Calculated properties

## BaCaGe in Pnma
r2SCAN meta-GGA results
net magnetic moment μ: 0.00 μB/atom